DFT results

DFT (r2SCAN) predicts that the neutral Se(S) defect (site 2 of 4) in ordered PbS0.75Se0.25 (space group #2) (supercell size: 32 atoms) has a mean radial shift ⟨Δr⟩ of the defect's first neighbours (negative if inward) of 0.055 Å and a largest displacement magnitude among host-lattice atoms of 0.066 Å.
DFT (r2SCAN) gives the neutral Vac(As) defect (site 1 of 2) in MnHfAs2O8 (space group #119) (supercell size: 36 atoms) (remark: not the ground state) a mean radial shift ⟨Δr⟩ of the defect's first neighbours (negative if inward) of 0.062 Å and a largest displacement magnitude among host-lattice atoms of 0.869 Å.
DFT (r2SCAN) predicts that the neutral Vac(Pt) defect in TiCoPtAl (space group #119) (supercell size: 32 atoms) has a mean radial shift ⟨Δr⟩ of the defect's first neighbours (negative if inward) of -0.061 Å and a largest displacement magnitude among host-lattice atoms of 0.228 Å.
DFT (r2SCAN) predicts that a neutral Ag-on-Zr antisite in Zr2AgAl2 (space group P4/mbm) (40-atom cell) has a mean radial shift ⟨Δr⟩ of the defect's first neighbours (negative if inward) of -0.011 Å and a largest displacement magnitude among host-lattice atoms of 0.123 Å.
DFT (r2SCAN) predicts that the neutral Vac(Ni) defect (site 2 of 2) in Ni3AgAl4 (space group #123) (supercell size: 32 atoms) has a mean radial shift ⟨Δr⟩ of the defect's first neighbours (negative if inward) of -0.064 Å and a largest displacement magnitude among host-lattice atoms of 0.100 Å.
DFT (r2SCAN) gives the neutral Va(C) defect (next to 1 Mo, 4 Ti and 1 V) in Ti6VMoC4 (space group #160) (supercell size: 24 atoms) a mean radial shift ⟨Δr⟩ of the defect's first neighbours (negative if inward) of 0.024 Å and a largest displacement magnitude among host-lattice atoms of 0.200 Å.
DFT (r2SCAN) predicts that the neutral Ir(Ga) defect (next to 4 Ga, 2 Hf and 8 Ir) in HfIr6Ga5 (space group #71) (supercell size: 24 atoms) has a mean radial shift ⟨Δr⟩ of the defect's first neighbours (negative if inward) of 0.003 Å and a largest displacement magnitude among host-lattice atoms of 0.057 Å.
DFT (r2SCAN) predicts that the neutral Vac(Sn) defect (site 3 of 5) in Au2Cu4Sn5Bi (space group #156) (supercell size: 36 atoms) has a mean radial shift ⟨Δr⟩ of the defect's first neighbours (negative if inward) of 0.001 Å and a largest displacement magnitude among host-lattice atoms of 0.084 Å.
DFT (r2SCAN) gives the neutral Va(Nb) defect in Ta2NbVN4 (space group #25) (supercell size: 32 atoms) a mean radial shift ⟨Δr⟩ of the defect's first neighbours (negative if inward) of 0.094 Å and a largest displacement magnitude among host-lattice atoms of 0.162 Å.
DFT (r2SCAN) predicts that a neutral P-on-Ru antisite (11-fold site) in YRu6P4 (space group P-6m2) (33-atom cell) has a mean radial shift ⟨Δr⟩ of the defect's first neighbours (negative if inward) of -0.050 Å and a largest displacement magnitude among host-lattice atoms of 0.387 Å.
DFT (r2SCAN) predicts that a neutral Mg-on-Ni antisite in MgLaNi4 (space group F-43m) (24-atom cell) has a mean radial shift ⟨Δr⟩ of the defect's first neighbours (negative if inward) of 0.053 Å and a largest displacement magnitude among host-lattice atoms of 0.084 Å.
DFT (r2SCAN) gives the neutral Va(Ti) defect in TiV2Ir (space group #131) (supercell size: 32 atoms) a mean radial shift ⟨Δr⟩ of the defect's first neighbours (negative if inward) of -0.040 Å and a largest displacement magnitude among host-lattice atoms of 0.353 Å.
DFT (r2SCAN) predicts that a neutral Ba vacancy (8-fold site) in Ba3GaO5 (space group I4/mcm) (36-atom cell) has a mean radial shift ⟨Δr⟩ of the defect's first neighbours (negative if inward) of 0.180 Å and a largest displacement magnitude among host-lattice atoms of 0.222 Å.
DFT (r2SCAN) gives the neutral Cr(B) defect (site 2 of 3) in CrB2 (space group #194) (supercell size: 48 atoms) a mean radial shift ⟨Δr⟩ of the defect's first neighbours (negative if inward) of 0.060 Å and a largest displacement magnitude among host-lattice atoms of 0.259 Å.
hybrid DFT (HSE06) gives a neutral Se-on-Sn antisite in K2SnSe3 (space group P-1) (36-atom cell) a mean radial shift ⟨Δr⟩ of the defect's first neighbours (negative if inward) of -0.010 Å and a largest displacement magnitude among host-lattice atoms of 0.600 Å.
DFT (r2SCAN) gives a neutral Si vacancy (next to 4 Mo, 5 Si and 1 W) in HfWMo2Si8 (space group Cmmm) (24-atom cell) a mean radial shift ⟨Δr⟩ of the defect's first neighbours (negative if inward) of -0.035 Å and a largest displacement magnitude among host-lattice atoms of 0.142 Å.
DFT (r2SCAN) gives the neutral Vac(O) defect (next to 1 Co, 1 Fe and 2 Ni) in CoFeNiO4 (space group #74) (supercell size: 28 atoms) a mean radial shift ⟨Δr⟩ of the defect's first neighbours (negative if inward) of -0.034 Å and a largest displacement magnitude among host-lattice atoms of 0.149 Å.
DFT (r2SCAN) gives the neutral Vac(W) defect (14-fold site) in ordered W0.5Mo0.5 (space group #146) (supercell size: 32 atoms) a mean radial shift ⟨Δr⟩ of the defect's first neighbours (negative if inward) of -0.028 Å and a largest displacement magnitude among host-lattice atoms of 0.114 Å.
DFT (PBEsol) predicts that the neutral Vac(In) defect (5-fold site) in In5AlAs3Sb3 (space group #38) (supercell size: 24 atoms) has a mean radial shift ⟨Δr⟩ of the defect's first neighbours (negative if inward) of -0.062 Å and a largest displacement magnitude among host-lattice atoms of 3.261 Å.
DFT (r2SCAN) gives the neutral Vac(Cu) defect in Y2Rh3Cu (space group #166) (supercell size: 24 atoms) a mean radial shift ⟨Δr⟩ of the defect's first neighbours (negative if inward) of -0.019 Å and a largest displacement magnitude among host-lattice atoms of 0.032 Å.
DFT (r2SCAN) gives the neutral Si(Ge) defect in ordered Ge0.25Si0.75 (space group #59) (supercell size: 32 atoms) a mean radial shift ⟨Δr⟩ of the defect's first neighbours (negative if inward) of -0.034 Å and a largest displacement magnitude among host-lattice atoms of 0.034 Å.
DFT (r2SCAN) gives the neutral Sc(Zn) defect (site 3 of 3) in Sc4AgZn5 (space group #123) (supercell size: 40 atoms) a mean radial shift ⟨Δr⟩ of the defect's first neighbours (negative if inward) of 0.122 Å and a largest displacement magnitude among host-lattice atoms of 0.167 Å.
DFT (r2SCAN) predicts that a neutral Co vacancy (site 4 of 4) in Ta2NbWCo8 (space group P3m1) (36-atom cell) has a mean radial shift ⟨Δr⟩ of the defect's first neighbours (negative if inward) of -0.094 Å and a largest displacement magnitude among host-lattice atoms of 0.141 Å.
DFT (r2SCAN) predicts that the neutral Vac(Ru) defect (site 5 of 5) in Ru5Rh (space group #12) (supercell size: 36 atoms) has a mean radial shift ⟨Δr⟩ of the defect's first neighbours (negative if inward) of -0.016 Å and a largest displacement magnitude among host-lattice atoms of 0.047 Å.
r²SCAN+rVV10 gives the neutral Vac(S) defect (site 4 of 4) in TaMo2SnS8 (space group #187) (supercell size: 36 atoms) a mean radial shift ⟨Δr⟩ of the defect's first neighbours (negative if inward) of 0.214 Å and a largest displacement magnitude among host-lattice atoms of 0.565 Å.
DFT (r2SCAN) predicts that the neutral Vac(Hf) defect in Ba3ScHf2O9 (space group #164) (supercell size: 30 atoms) has a mean radial shift ⟨Δr⟩ of the defect's first neighbours (negative if inward) of 0.136 Å and a largest displacement magnitude among host-lattice atoms of 0.225 Å.
r²SCAN+D3(BJ) gives a neutral Mo-on-Nb antisite (site 2 of 2) in TaNb2MoS8 (space group Pmm2) (24-atom cell) a mean radial shift ⟨Δr⟩ of the defect's first neighbours (negative if inward) of -0.035 Å and a largest displacement magnitude among host-lattice atoms of 0.085 Å.
DFT (r2SCAN) predicts that a neutral Pd vacancy in SrPd2In (space group R-3m) (32-atom cell) has a mean radial shift ⟨Δr⟩ of the defect's first neighbours (negative if inward) of -0.001 Å and a largest displacement magnitude among host-lattice atoms of 0.119 Å.
DFT (r2SCAN) predicts that the neutral In(Sc) defect in ScHf4In5 (space group #123) (supercell size: 40 atoms) has a mean radial shift ⟨Δr⟩ of the defect's first neighbours (negative if inward) of 0.044 Å and a largest displacement magnitude among host-lattice atoms of 0.113 Å.
DFT (r2SCAN) predicts that the neutral Vac(Y) defect (7-fold site) in Y4RuIr2 (space group #166) (supercell size: 28 atoms) has a mean radial shift ⟨Δr⟩ of the defect's first neighbours (negative if inward) of 0.063 Å and a largest displacement magnitude among host-lattice atoms of 0.304 Å.
DFT (r2SCAN) gives the neutral Vac(S) defect (site 3 of 4) in Mg2Pb5S7 (space group #12) (supercell size: 42 atoms) a mean radial shift ⟨Δr⟩ of the defect's first neighbours (negative if inward) of -0.100 Å and a largest displacement magnitude among host-lattice atoms of 0.106 Å.
DFT (r2SCAN) gives the neutral Pt(Ir) defect (4-fold site) in Sr2Ir3PtGa4 (space group #115) (supercell size: 30 atoms) a mean radial shift ⟨Δr⟩ of the defect's first neighbours (negative if inward) of 0.045 Å and a largest displacement magnitude among host-lattice atoms of 0.047 Å.